First-principles data

Crystal & Space group & Theory & Result & measured \\
\hline
Si & Cmcm & DFT-r2SCAN & m$_h$* (∥ c) 0.83 m_e; b-axis hole mass m$_h$,b 1.1 m_e; hole eff. mass (a direction) 1.9 m_e & Si (Fd-3m): hole mass = 0.49 m_e (300 K); Si (phase not stated): hole mass = 0.16 m_e (lowest hole mass) \\
monoclinic Rb$_3$Ba$_2$NpS$_6$ & C2/m & r²SCAN+rVV10 & hole eff. mass (2° from a) 3.0 m_e; m$_h$* (2° from c*) 12 m_e & - \\